DFT results

1. gaseous Nb(O)Me, name: methyloxoniobium: binary-encounter-Bethe (BEB) theory on Hartree-Fock orbitals with an ωB97M-V threshold (remark: not checked against measurements; Hartree-Fock's electronic state may differ from DFT's) peak total electron-impact ionization cross section 9.51 Å², electron energy at the peak of the ionization cross section 73 eV
2. gaseous Al(iPr)3, name: triisopropylaluminium: binary-encounter-Bethe (BEB) theory on Hartree-Fock orbitals with an ωB97M-V threshold (remark: not checked against measurements) peak total electron-impact ionization cross section 28.1 Å², electron energy at the peak of the ionization cross section 72 eV
3. gaseous SnMe(NH2)2, name: diamido(methyl)tin: binary-encounter-Bethe (BEB) theory on Hartree-Fock orbitals with an ωB97M-V threshold (remark: not checked against measurements) peak total electron-impact ionization cross section 12.2 Å², electron energy at the peak of the ionization cross section 70 eV
4. gaseous Co(MeCp)H, name: hydrido(methylcyclopentadienyl)cobalt: binary-encounter-Bethe (BEB) theory on Hartree-Fock orbitals with an ωB97M-V threshold (remark: not checked against measurements; its ionization threshold is unsure; Hartree-Fock's electronic state may differ from DFT's) peak total electron-impact ionization cross section 16.2 Å², electron energy at the peak of the ionization cross section 77 eV
5. gaseous CHCl3, name: trichloromethane: binary-encounter-Bethe (BEB) theory on Hartree-Fock orbitals with an ωB97M-V threshold peak total electron-impact ionization cross section 11.1 Å²
6. gaseous W(CO)5, name: pentacarbonyltungsten: binary-encounter-Bethe (BEB) theory on Hartree-Fock orbitals with an ωB97M-V threshold (remark: not checked against measurements; its ionization threshold is unsure; Hartree-Fock's electronic state may differ from DFT's) peak total electron-impact ionization cross section 18.5 Å², electron energy at the peak of the ionization cross section 86 eV
7. gaseous IrCp(C2H4), name: (cyclopentadienyl)(ethylene)iridium: binary-encounter-Bethe (BEB) theory on Hartree-Fock orbitals with an ωB97M-V threshold (remark: not checked against measurements; Hartree-Fock's electronic state may differ from DFT's) peak total electron-impact ionization cross section 22.5 Å², electron energy at the peak of the ionization cross section 73 eV
8. gaseous LaCl, name: lanthanum monochloride: binary-encounter-Bethe (BEB) theory on Hartree-Fock orbitals with an ωB97M-V threshold (remark: not checked against measurements; its ionization threshold is unsure; Hartree-Fock's electronic state may differ from DFT's; a ground state's spin is unsure; spin-contaminated) peak total electron-impact ionization cross section 11.4 Å², electron energy at the peak of the ionization cross section 48 eV
9. gaseous Ru(EtCp)Et(CO), name: carbonyl(ethyl)(ethylcyclopentadienyl)ruthenium: binary-encounter-Bethe (BEB) theory on Hartree-Fock orbitals with an ωB97M-V threshold (remark: not checked against measurements; Hartree-Fock's electronic state may differ from DFT's) peak total electron-impact ionization cross section 29.1 Å², electron energy at the peak of the ionization cross section 78 eV
10. gaseous SiH3F, name: fluorosilane: binary-encounter-Bethe (BEB) theory on Hartree-Fock orbitals with an ωB97M-V threshold peak total electron-impact ionization cross section 4.87 Å²
11. gaseous SiFCl2Br, name: bromodichlorofluorosilane: binary-encounter-Bethe (BEB) theory on Hartree-Fock orbitals with an ωB97M-V threshold (remark: not checked against measurements) peak total electron-impact ionization cross section 12.3 Å², electron energy at the peak of the ionization cross section 75 eV
12. gaseous IrO2I2, name: diiododioxoiridium: binary-encounter-Bethe (BEB) theory on Hartree-Fock orbitals with an ωB97M-V threshold (remark: not checked against measurements; its ionization threshold is unsure; Hartree-Fock's electronic state may differ from DFT's) peak total electron-impact ionization cross section 15.9 Å², electron energy at the peak of the ionization cross section 69 eV